Relaxed structures from a DFT study of P on N's site next to interstitial Be in GaN (P63mc)

They can include metastable forms, forms that only their symmetry keeps from distorting, and reference structures, such as a clean host or a free molecule. Many lattices were held, and may come from another functional. Learned potentials proposed many of the starting structures, and made any amorphous part.

A supercell with the defect (1 Be, 36 Ga, 35 N and 1 P atoms, charge +2), relaxed in r2SCAN:
73
Lattice="-7.9599 2.7574 5.1846 7.9599 -2.7574 5.1846 4.7759 8.2721 5.1846" pbc="T T T"
N 0.032 1.831 1.958
Ga -1.551 0.929 2.606
Ga 1.618 0.925 2.587
N 1.658 0.987 4.543
N 0.032 3.64 4.544
N -3.187 3.69 4.547
N 3.186 3.7 4.515
N 6.402 -1.819 4.551
N 4.795 0.929 4.555
N -1.624 0.98 4.553
Ga 4.839 -0.903 5.189
Ga 0.016 1.813 5.182
Ga 6.39 1.795 5.227
Ga -3.182 1.889 5.226
Ga 3.234 1.886 5.185
Ga -1.554 4.525 5.176
Ga 1.591 4.58 5.189
Ga 4.762 4.573 5.154
Ga 3.13 7.388 5.168
N 4.833 -0.886 7.138
N 0.02 1.783 7.13
N 3.185 1.818 7.132
N -1.57 4.512 7.132
N 4.752 4.549 7.076
N -4.749 4.618 7.131
N 1.572 4.609 7.142
N -0.168 7.44 7.107
N 3.101 7.388 7.089
N 6.389 7.378 7.079
N 6.397 1.825 7.157
N -3.195 1.853 7.155
N 7.917 4.602 7.164
Ga 4.751 6.436 7.52
Ga 1.608 0.902 7.776
Ga 4.8 0.946 7.79
Ga 7.989 0.906 7.783
Ga -1.611 0.974 7.807
Ga 0.029 3.618 7.789
Ga -3.193 3.666 7.797
Ga 3.167 3.67 7.769
Ga 6.337 3.663 7.767
Ga 9.479 3.665 7.799
Ga -4.777 6.439 7.774
Ga 1.564 6.443 7.77
Ga 7.95 6.446 7.766
Ga -1.569 6.227 7.902
Ga 0.18 9.261 7.907
N 1.59 0.89 9.7
N 3.125 3.602 9.724
N 6.396 3.589 9.723
N 0.011 3.659 9.733
N 9.538 3.655 9.738
N 1.49 6.449 9.711
P 4.769 6.432 9.733
N 8.055 6.436 9.723
N -1.604 6.395 9.779
N -3.212 9.2 9.77
N 0.024 9.187 9.787
Ga 7.966 4.579 10.283
Ga -1.583 10.115 10.341
Ga 0.029 1.829 10.379
Ga 3.162 1.787 10.368
Ga 4.75 4.328 10.374
Ga 1.581 4.603 10.359
Ga -0.057 7.35 10.411
Ga 2.964 7.471 10.444
Ga 6.589 7.488 10.375
Be 6.337 5.52 12.05
N 1.619 4.61 12.309
N 4.923 4.632 12.363
N 6.403 7.192 12.366
N 3.067 7.409 12.382
Ga 4.591 6.534 13.061

A supercell with the defect (1 Be, 36 Ga, 35 N and 1 P atoms, charge +2), relaxed in HSE06:
73
Lattice="-7.9599 2.7574 5.1846 7.9599 -2.7574 5.1846 4.7759 8.2721 5.1846" pbc="T T T"
N 0.03 1.83 1.959
Ga -1.553 0.928 2.607
Ga 1.616 0.924 2.586
N 1.658 0.986 4.544
N 0.031 3.641 4.546
N -3.187 3.69 4.549
N 3.186 3.7 4.517
N 6.401 -1.819 4.552
N 4.795 0.928 4.556
N -1.623 0.978 4.555
Ga 4.839 -0.904 5.19
Ga 0.017 1.813 5.183
Ga 6.39 1.796 5.226
Ga -3.182 1.889 5.225
Ga 3.234 1.885 5.184
Ga -1.554 4.526 5.177
Ga 1.589 4.582 5.188
Ga 4.762 4.573 5.152
Ga 3.13 7.388 5.168
N 4.83 -0.889 7.141
N 0.019 1.786 7.133
N 3.185 1.818 7.133
N -1.571 4.517 7.135
N 4.753 4.549 7.075
N -4.75 4.617 7.132
N 1.573 4.608 7.143
N -0.171 7.441 7.107
N 3.103 7.387 7.089
N 6.389 7.377 7.078
N 6.394 1.824 7.157
N -3.194 1.854 7.155
N 7.918 4.601 7.163
Ga 4.754 6.435 7.515
Ga 1.606 0.909 7.779
Ga 4.8 0.944 7.789
Ga 7.986 0.906 7.783
Ga -1.612 0.973 7.807
Ga 0.027 3.622 7.79
Ga -3.192 3.666 7.796
Ga 3.169 3.671 7.768
Ga 6.338 3.662 7.764
Ga 9.48 3.666 7.799
Ga -4.783 6.435 7.776
Ga 1.571 6.439 7.772
Ga 7.951 6.446 7.763
Ga -1.571 6.233 7.902
Ga 0.175 9.26 7.907
N 1.59 0.89 9.702
N 3.127 3.602 9.725
N 6.396 3.588 9.723
N 0.012 3.659 9.735
N 9.536 3.657 9.739
N 1.492 6.449 9.713
P 4.772 6.431 9.735
N 8.056 6.436 9.723
N -1.603 6.396 9.778
N -3.212 9.201 9.768
N 0.024 9.187 9.785
Ga 7.964 4.579 10.279
Ga -1.582 10.115 10.34
Ga 0.027 1.829 10.379
Ga 3.162 1.787 10.367
Ga 4.752 4.323 10.373
Ga 1.583 4.602 10.36
Ga -0.056 7.35 10.409
Ga 2.963 7.473 10.448
Ga 6.596 7.49 10.373
Be 6.335 5.522 12.041
N 1.618 4.61 12.312
N 4.923 4.633 12.362
N 6.403 7.192 12.365
N 3.07 7.408 12.385
Ga 4.594 6.533 13.059

A supercell with the defect (1 Be, 36 Ga, 35 N and 1 P atoms, charge +2), relaxed in PBEsol:
73
Lattice="-7.9599 2.7574 5.1846 7.9599 -2.7574 5.1846 4.7759 8.2721 5.1846" pbc="T T T"
N 0.03 1.83 1.959
Ga -1.553 0.928 2.609
Ga 1.616 0.924 2.587
N 1.658 0.991 4.542
N 0.032 3.639 4.545
N -3.187 3.69 4.548
N 3.185 3.701 4.516
N 6.403 -1.82 4.553
N 4.794 0.928 4.556
N -1.622 0.978 4.555
Ga 4.84 -0.904 5.192
Ga 0.016 1.813 5.185
Ga 6.389 1.796 5.227
Ga -3.182 1.888 5.225
Ga 3.235 1.887 5.186
Ga -1.554 4.524 5.179
Ga 1.589 4.58 5.19
Ga 4.762 4.573 5.153
Ga 3.132 7.387 5.17
N 4.831 -0.889 7.14
N 0.018 1.787 7.132
N 3.185 1.82 7.132
N -1.571 4.517 7.134
N 4.753 4.549 7.076
N -4.751 4.616 7.131
N 1.572 4.609 7.142
N -0.166 7.439 7.104
N 3.105 7.386 7.092
N 6.389 7.377 7.079
N 6.394 1.824 7.157
N -3.194 1.854 7.155
N 7.918 4.601 7.164
Ga 4.756 6.434 7.522
Ga 1.607 0.908 7.778
Ga 4.799 0.944 7.791
Ga 7.987 0.906 7.785
Ga -1.611 0.974 7.809
Ga 0.027 3.622 7.791
Ga -3.192 3.668 7.798
Ga 3.168 3.672 7.769
Ga 6.337 3.662 7.765
Ga 9.48 3.665 7.8
Ga -4.781 6.437 7.775
Ga 1.567 6.442 7.771
Ga 7.951 6.446 7.765
Ga -1.57 6.237 7.901
Ga 0.172 9.258 7.907
N 1.59 0.89 9.702
N 3.122 3.601 9.724
N 6.396 3.586 9.722
N 0.011 3.659 9.735
N 9.539 3.655 9.739
N 1.493 6.448 9.712
P 4.778 6.429 9.741
N 8.059 6.436 9.722
N -1.603 6.396 9.78
N -3.211 9.2 9.769
N 0.024 9.186 9.788
Ga 7.966 4.578 10.28
Ga -1.582 10.114 10.34
Ga 0.028 1.829 10.381
Ga 3.161 1.785 10.369
Ga 4.748 4.317 10.374
Ga 1.581 4.602 10.361
Ga -0.056 7.349 10.411
Ga 2.965 7.471 10.448
Ga 6.6 7.495 10.376
Be 6.327 5.526 12.001
N 1.616 4.61 12.31
N 4.915 4.627 12.362
N 6.404 7.203 12.366
N 3.068 7.409 12.384
Ga 4.595 6.532 13.059

A supercell with the defect (1 Be, 36 Ga, 35 N and 1 P atoms, charge +2), relaxed in RPBE:
73
Lattice="-7.9599 2.7574 5.1846 7.9599 -2.7574 5.1846 4.7759 8.2721 5.1846" pbc="T T T"
N 0.032 1.831 1.958
Ga -1.55 0.928 2.608
Ga 1.618 0.925 2.587
N 1.659 0.992 4.542
N 0.033 3.637 4.544
N -3.187 3.691 4.547
N 3.185 3.703 4.514
N 6.405 -1.82 4.552
N 4.795 0.929 4.556
N -1.621 0.978 4.553
Ga 4.842 -0.903 5.191
Ga 0.016 1.81 5.184
Ga 6.391 1.794 5.228
Ga -3.181 1.889 5.227
Ga 3.237 1.89 5.186
Ga -1.552 4.522 5.177
Ga 1.589 4.579 5.191
Ga 4.762 4.575 5.152
Ga 3.132 7.387 5.17
N 4.832 -0.888 7.138
N 0.019 1.783 7.13
N 3.184 1.82 7.132
N -1.57 4.513 7.131
N 4.75 4.55 7.078
N -4.749 4.619 7.13
N 1.57 4.61 7.142
N -0.167 7.439 7.104
N 3.102 7.387 7.094
N 6.387 7.378 7.082
N 6.397 1.824 7.159
N -3.197 1.854 7.156
N 7.915 4.602 7.166
Ga 4.752 6.435 7.528
Ga 1.608 0.901 7.774
Ga 4.799 0.945 7.79
Ga 7.99 0.906 7.784
Ga -1.612 0.975 7.808
Ga 0.029 3.618 7.79
Ga -3.193 3.669 7.798
Ga 3.165 3.673 7.769
Ga 6.334 3.664 7.767
Ga 9.478 3.665 7.801
Ga -4.777 6.441 7.772
Ga 1.56 6.444 7.767
Ga 7.948 6.447 7.766
Ga -1.568 6.232 7.903
Ga 0.176 9.257 7.909
N 1.59 0.888 9.7
N 3.12 3.601 9.723
N 6.396 3.586 9.723
N 0.011 3.659 9.734
N 9.539 3.654 9.741
N 1.491 6.448 9.708
P 4.78 6.428 9.746
N 8.06 6.435 9.722
N -1.604 6.396 9.782
N -3.211 9.2 9.769
N 0.024 9.185 9.791
Ga 7.965 4.578 10.28
Ga -1.584 10.113 10.34
Ga 0.031 1.829 10.38
Ga 3.16 1.784 10.368
Ga 4.747 4.317 10.376
Ga 1.581 4.606 10.359
Ga -0.056 7.349 10.413
Ga 2.966 7.468 10.444
Ga 6.6 7.496 10.377
Be 6.328 5.525 12.002
N 1.618 4.611 12.308
N 4.917 4.63 12.365
N 6.403 7.199 12.368
N 3.065 7.41 12.382
Ga 4.592 6.534 13.057
